Calculated properties

PBE0-D3(BJ)//ωB97X-D3(BJ) gives the product complex of the gas-phase reaction Mo(N(CH3)2)4 + C6H5OH → Mo(OC6H5)(N(CH3)2)3 + HN(CH3)2 (singlet; second reactant: a molecular model of a phenolic hydroxyl; surface modeled: an oxidised carbon mask, or a resist) (remark: not checked against measurements) a relative enthalpy at 298 K (vs. separated reactants) of -62.7 kJ mol⁻¹.

CCSD(T) with measured sublimation enthalpies and rev-vdW-DF2's formation energy of the solid predicts that the reaction 5 Mo(C6H6)2(g) + 3 SiH3CH3(g) → Mo5Si3(s) + 21/2 C6H6(g) + 15/2 H2(g) has a 298 K reaction enthalpy of -9.88 eV.

DFT-r2SCAN gives silicon incorporated on the aluminum sublattice complexed with lanthanum incorporated on the aluminum sublattice in alpha-aluminium oxide (charge -1, atom: Al with 6 O at 2.00 to 2.04 Å and 1 Si at 2.30 Å, 2.3 Å from the defect) a net Bader charge on Al in the ground state of 2.46 e and a shift in the QTAIM atomic charge of Al from its value in the defect-free crystal of -0.05 e.

DFT (LDA) predicts that lithium and silicon co-doped GaN, hexagonal BN-like polymorph with planarity enforced, 4.17% and 8.33% of cation sites respectively (zero external stress, random alloy modelled by one Ga42Si4Li2N48 SQS) (remark: not checked against measurements) has an energy relative to the wurtzite phase of 456.1 meV per formula unit.

transition-state theory with Eckart tunneling on ωB97M-V//ωB97X-D3(BJ) gives the gas-phase ligand-exchange reaction TiH3F + SiH4 → TiH4 + SiH3F (remark: not checked against measurements) a high-pressure-limit log₁₀(reaction efficiency per collision) at 100 °C of -17.1, a high-pressure-limit log₁₀(reaction efficiency per collision) at 200 °C of -14.0, a high-pressure-limit log₁₀(reaction efficiency per collision) at 300 °C of -12.0 and a high-pressure-limit log₁₀(reaction efficiency per collision) at 400 °C of -10.6.

r2SCAN + harmonic transition-state theory predicts that one boron atom introduced into the amorphous Ta2N structure (mean across supercells, quantum tunneling not included) (remark: not checked against measurements; a most stable site has a host atom moved to another place, and a lower one may have been missed; an unconverged hop may be higher; a site's energy may be too low, if the glass itself settled; for H in metallic glasses such barriers are mostly above the measured ones; a learned potential made the glass; may be off by several orders of magnitude) has a log10 diff. coeff. (m²/s) at 25 °C of -63.3, a log10 diff. coeff. (m²/s) at 100 °C of -51.9 and a log10 diff. coeff. (m²/s) at 400 °C of -31.7.

B3LYP-D4/C-PCM predicts that the third transition state in the aqueous cleavage of the Si-H bond of Si(OSiH3)2(SiH3)-H (a cluster model of silicon's native oxide) by OH⁻ with N(CH3)4⁺ (3 further explicit waters, etchant at 1 mol/L, its parts already together, associative path; at this point: H transfer) has an interatomic distance r(Si-H) for the bond to the departing group of 3.420 Å and an unsigned wavenumber of the imaginary mode of 775 cm-1.

r2SCAN+rVV10 predicts that La,Mo co-doped antipolar orthorhombic Pbca ZrO2 with 6.25% La and 3.12% Mo on the cation sites (zero external stress, random alloy modelled by one Zr29La2MoO64 SQS) has an effective coordination number of La of 6.9, a mean interatomic distance from La to its bonded neighbors of 2.384 Å, an effective coordination number of Zr of 6.7, a mean interatomic distance from Zr to its bonded neighbors of 2.150 Å, an effective coordination number of Mo of 6.3 and a mean interatomic distance from Mo to its bonded neighbors of 1.971 Å.

LAK on r2SCAN geometries gives a Ga atom (bonded to 5 O; 3.95 Å from the defect) (the higher in coupling of 2 such) at an O vacancy holding one H (charge -1; as H on metal; the missing O was bonded to 3 Ga; nearest metals Ga at 1.8 Å, Ga at 1.8 Å, Ga at 2.6 Å, Ga at 3.4 Å and Ga at 3.5 Å) in amorphous In-Ga-O with In:Ga = 1:5 (remark: such values missed their lab check; a learned potential made the glass; metals trap two of the electrons, and in HSE06 such forms are almost never as stable as charge +1; includes a lasting rearrangement of the glass) a nuclear quadrupole coupling constant C_Q of ⁷¹Ga of -12.3 MHz.

PBEsol on r2SCAN geometries predicts that solute Hf atoms in Ni2Al3 (P-3m1) (chemical potentials bounded by the elemental phases or spontaneous vacancy formation, competing compounds not considered) (remark: the same calculation in r2SCAN missed its lab check; may not be converged with the cell's size; this route is in doubt) has an equilibrium activation energy for diffusion by the Ni vacancy mechanism, relative to its most stable site (Ni-rich limit) of 6.63 eV and an activation energy for Ni-vacancy-mediated diffusion at equilibrium under Al-rich conditions, referenced to the most stable site of 2.49 eV.

DFT-r2SCAN gives an O atom (bonded to 1 In and 2 Ga; 2.53 Å from the defect) at an O vacancy holding one H (charge +1; as H on metal; the missing O was bonded to 3 Ga; nearest metals Ga at 1.6 Å, Ga at 2.8 Å, Ga at 2.9 Å, In at 3.1 Å and Ga at 3.5 Å) in amorphous In-Ga-O with In:Ga = 1:2 (remark: such values missed their lab check; a learned potential made the glass) a ¹⁷O C_Q of 4.90 MHz and an electric field gradient asymmetry parameter of 0.50.

r2SCAN+rVV10 gives N on the O sublattice at the 180° domain boundary on (010) in polar orthorhombic HfO2 (Pca2_1, No. 29) (with the tetragonal pattern kept and the polar layers in register, at -2% biaxial strain across the polar axis, charge -1, defect at (0.25, 0.75, 0.25) of the non-polar parent's cell, 3-fold O site, one defect per 52 Å² of wall) (remark: not checked against measurements; the wall slides freely from some places; the wall is held partway through a step, so it depends on the defects' spacing; uncorrected for its images' field, which can attract the wall) a binding energy between defect and domain wall, E_b > 0 for attraction of 0.355 eV.